Computed values

aluminum nitride, Hf substitutional on Al (HfAl), spin-polarized, total moment 0 μB at charge state +1 and 1 μB at charge state 0 by r²SCAN (remark: such energies were too low in their lab check) => vertical photoionization energy for electron emission from charge state 0 1.64 eV, vertical luminescence energy for valence-band hole capture, initial defect charge 0 3.26 eV
baddeleyite (zirconia), Cl substitutional on O (ClO), O site with 3 Zr ligands, mean bond length 2.09 Å, net spin moment 1 μB when the charge is +2 and 0 μB when it is +1 by HSE (remark: one charge is never the lowest (negative U); the host also self-traps holes; such energies were too low in their lab check) => vertical absorption energy for exciting a valence band electron to the defect at charge +2 1.83 eV
argutite (germanium dioxide), N substitutional on O (NO), spin-polarized, total moment 1 μB at charge state 0 and 0 μB at charge state -1 by r²SCAN (remark: such energies were too low in their lab check) => vertical photoionization energy for electron emission from charge state -1 2.17 eV, vertical luminescence energy for valence-band hole capture, initial defect charge -1 0.33 eV, vertical absorption energy for exciting a valence band electron to the defect at charge 0 2.48 eV
4H-silicon carbide, O substitutional on C paired with a N substitutional on C (OC–NC), hexagonal and quasi-cubic C sites, net spin 1 μB at charge 0 and 0 μB at charge -1, metastable configuration at charge 0 by r²SCAN (remark: one charge is never the lowest (negative U); it has rearranged away from the named sites; such energies were too low in their lab check) => vertical photoionization energy for electron emission from charge state -1 0.95 eV, vertical luminescence energy for valence-band hole capture, initial defect charge -1 1.66 eV
beta-silicon nitride [P6₃/m, no. 176], P substitutional on Si paired with a Ge substitutional on Si (PSi–GeSi), M_tot = 0 μ_B at q = -1, M_tot = 1 μ_B at q = -2, metastable state at q = -2 by HSE (remark: it has rearranged away from the named sites; one charge is never the lowest (negative U); such energies were too low in their lab check) => vertical photoionization energy for electron emission from charge state -2 1.86 eV, vertical luminescence energy for valence-band hole capture, initial defect charge -2 3.91 eV
m-hafnium oxide, interstitial Li paired with a Sr substitutional on Hf (Liᵢ–Sr_Hf), spin-polarized, total moment 0 μB at charge state +1 and 1 μB at charge state 0 by DD-r²SCAN (remark: one charge is never the lowest (negative U); the host also self-traps holes; such values missed their lab check) => vertical absorption energy for exciting a valence band electron to the defect at charge +1 6.08 eV
rutile tin dioxide, Au substitutional on Sn (AuSn), spin-polarized, total moment 1 μB at charge state 0 and 2 μB at charge state -1 by DD-r²SCAN (remark: the spin is unsure; such values missed their lab check) => vertical photoionization energy for electron emission from charge state -1 2.16 eV, vertical luminescence energy for valence-band hole capture, initial defect charge -1 1.83 eV
alpha-Al2O3 [R-3c], interstitial Ta, net spin 2 μB at charge +1 and 1 μB at charge 0 by HSE (remark: such energies were too low in their lab check) => vertical photoionization energy for electron emission from charge state 0 2.89 eV, vertical luminescence energy for valence-band hole capture, initial defect charge 0 5.23 eV
disilicon dinitride oxide [Cmc2₁, no. 36], Ge substitutional on Si (GeSi), spin-polarized, total moment 1 μB at charge state -1 and 0 μB at charge state -2 by r²SCAN (remark: one charge is never the lowest (negative U); it has rearranged away from the named sites; the same atoms are lower as another defect; such energies were too low in their lab check) => vertical photoionization energy for electron emission from charge state -2 3.54 eV, vertical luminescence energy for valence-band hole capture, initial defect charge -2 2.08 eV
CuAu-I ordered In₀.₅Ga₀.₅As [P-4m2, no. 115], As antisite on the Ga site (AsGa), spin-polarized, total moment 1 μB at charge state +1 and 0 μB at charge state 0 by r²SCAN (remark: one charge would lose its carrier to a band; such energies were too low in their lab check) => vertical photoionization energy for electron emission from charge state 0 0.09 eV, vertical luminescence energy for valence-band hole capture, initial defect charge 0 0.21 eV
silicon, substitutional Ga paired with substitutional Al (GaSi–AlSi), spin-polarized, total moment 1 μB at charge state -1 and 0 μB at charge state -2 by HISS (remark: the pair isn't bound at some charges; such values missed their lab check) => vertical photoionization energy for electron emission from charge state -2 0.47 eV, vertical luminescence energy for valence-band hole capture, initial defect charge -2 0.95 eV
α-calcium fluoride, La substitutional on Ca (LaCa), M_tot = 1 μ_B at q = 0, M_tot = 0 μ_B at q = -1, metastable state at q = 0 by r²SCAN (remark: such energies were too low in their lab check) => vertical photoionization energy for electron emission from charge state -1 1.93 eV, vertical luminescence energy for valence-band hole capture, initial defect charge -1 6.10 eV
β-gallium oxide [C2/m, no. 12], Ta substitutional on Ga (TaGa), Ga site with 6 O ligands, mean bond length 2.00 Å, net spin moment 0 μB when the charge is +2 and 1 μB when it is +1 by DD-r²SCAN (remark: such values missed their lab check) => vertical photoionization energy for electron emission from charge state +1 2.23 eV
rutile (titanium dioxide), Ta substitutional on Ti (TaTi), spin-polarized, total moment 0 μB at charge state +1 and 1 μB at charge state 0 by DD-r²SCAN (remark: depends on the cell's size; such values missed their lab check) => vertical photoionization energy for electron emission from charge state 0 1.11 eV